Computed values

[HSE06] barium copper bismuth selenide (BaCuBiSe3) in #11, (010) surface plane, film thickness 8.3 Å: computed band-gap energy = 1.86 eV